DFT results

The band of the O-H stretch of hydrogen-bonded OH bonded to Si (one mode per cell) at the reacting site after the step O-SiMe3* + HfCl4 → O-HfCl3* + SiMe3Cl (earlier: SiMe3(NMe2) binds at O-H and loses NMe2 as HNMe2) on hydroxylated α-cristobalite SiO2(101) (single silanols, 4.9 OH/nm²) (lateral cell size 1.6 nm²) was studied in GGA-PBEsol (remark: not checked against measurements; the product may have lower forms; rough, from few k-points), where its infrared intensity (per cell, summed over both in-plane directions) equals 790 km/mol.
Within r2SCAN+rVV10, the band of the O-H stretch of OH bonded to Ga (one mode per cell) at the reacting site before the step O-H* + WF6 → O-WF5* + HF on a-InGaZnO4 with 6.9 surface OH sites per nm² (lateral cell size 1.2 nm²) (remark: not checked against measurements; one small patch, and a learned potential made the glass) is found to have an infrared intensity (per cell, field normal to the surface) of 7.9 km/mol.
Within GGA-PBEsol, the band of the antisymmetric Hf-Cl stretch of Cl bonded to Hf (one mode per cell) at the reacting site after the step O-H* + O-HfCl3* → (O)2HfCl2* + HCl (earlier: HfCl4 binds at O-H and loses Cl as HCl) on Si(100)-(2×1), with one OH and one H on each dimer, and every OH on the same side of the row (1.2 nm² cell) (remark: not checked against measurements; the product may have lower forms; rough, from few k-points) is found to have an infrared intensity (per cell, summed over both in-plane directions) of 32 km/mol.
The band of the bend of OH bonded to two Hf (the 3rd highest in wavenumber of 4 such; one mode per cell) at the reacting site after the step O-H* + SiH3(NSi2H6) → O-SiH3* + disilazane on hydroxylated (-111)-oriented monoclinic HfO2 surface with 2.3 × 10¹⁴ terminal and 2.3 × 10¹⁴ bridging OH per cm² (lateral cell size 1.3 nm²) was studied in rev-vdW-DF2 (remark: not checked against measurements; the product may have lower forms), where its infrared intensity (per cell, field normal to the surface) equals 20 km/mol.
Within r2SCAN+rVV10, the band of the bend of CH bonded to two C and Co (the 5th highest in wavenumber of 6 such; 2 modes per cell) at the reacting site after the step CoCp(CO)2 → Co(C5H5)(CO)* + CO* on bare iridium (111) substrate (lateral cell size 1.0 nm²) (remark: not checked against measurements; the product may have lower forms) is found to have an infrared intensity (per cell, field normal to the surface) of 2.2 km/mol.
The band of the rock of CH3 bonded to Si (the lower in wavenumber of 2 such; one mode per cell) at the reacting site after the step N-H* + SiMe3(NMe2) → N-SiMe2(NMe2)* + CH4 on (0001) face of beta-Si3N4 carrying 6.0 NH2 sites and 6.0 NH sites per nm² (lateral cell size 1.5 nm²) was studied in GGA-PBEsol (remark: not checked against measurements; the product may have lower forms), where its infrared intensity (per cell, field normal to the surface) equals 1.0 km/mol.
The band of the bend of CH bonded to two C and Ru (mixed with the C-C stretch of CH bonded to two C and Ru; the highest in wavenumber of 6 such; 2 modes per cell) at the reacting site after the step RuCp2 → Ru(C5H5)* + C5H5* on bare aluminum (111) substrate (lateral cell size 1.1 nm²) was studied in rev-vdW-DF2 (remark: not checked against measurements; the product may have lower forms), where its infrared intensity (per cell, field normal to the surface) equals 0.0 km/mol.